Calculations on a Ga atom (bonded to 5 O at 1.84 to 2.15 Å) (the higher in coupling of 2 such) in amorphous InGaZnO$_4$ cooled from the melt at 270 K/ps (defect-free, quenched sample 3) with LAK on r2SCAN geometries (remark: such values missed their lab check; a learned potential made the glass; the sign means little, as η is near 1) yield a ⁷¹Ga quadrupolar coupling constant C_Q of -9.3 MHz. Calculations on the gas-phase dissociative ionization e⁻ + ZnEt2(OH2) → ZnEt(OH2)⁺ + C2H5 + 2 e⁻ with ωB97M-V//ωB97X-D3(BJ) (remark: not checked against measurements) yield a thermodynamic threshold (T = 0 K) of 8.35 eV. Calculations on SiMe3Cl adsorbed on bare bixbyite Y2O3(111) (coverage 0.52 per nm², intact) with rev-vdW-DF2//r2SCAN+rVV10 (remark: not checked against measurements; at best metastable, as a reacted form is lower in r2SCAN+rVV10) yield an adsorption energy, defined as E(adsorbate/surface) − E(surface) − E(free adsorbate) of -0.96 eV. With a mean-field microkinetic model on optB88-vdW//rev-vdW-DF2 (worse than guessing on published processes), we obtain for Mo deposition on an Mo(110) substrate by thermal ALD with sequential exposures to MoO$_2$I$_2$ and then CO (doses: 10 Pa for 2 s then 100 Pa for 10 s, with 5 s purges) (remark: this model missed its lab check; saturation is unsure, as dense layers rebuild the surface; no growth of Mo, with solid C favoured; that may be false, as this functional puts deposition too far uphill; the outcome rests on a by-product's vapour pressure, which is very unsure) a net areal density of Mo atoms added per cycle at 400 °C of 0.12 atoms/nm².